First-principles data

Calculations on the recoil ejection of C from the surface of bare WC(0001), ending in W (single recoil event of 12.58 eV, C knocked outward at 0° to the surface normal, starting 1.35 Å below the highest atom, 6 C-W bonds to the substrate, 0.88 nm² supercell at 0 K) with r2SCAN molecular dynamics yield a pull-back force on C at 33.83 fs of 3.41 eV/Å, a pull-back force on C at 40.21 fs of 2.33 eV/Å, a pull-back force on C at 49.88 fs of 1.44 eV/Å, a pull-back force on C at 62.4 fs of 0.69 eV/Å and a pull-back force on C at 74.99 fs of 0.39 eV/Å.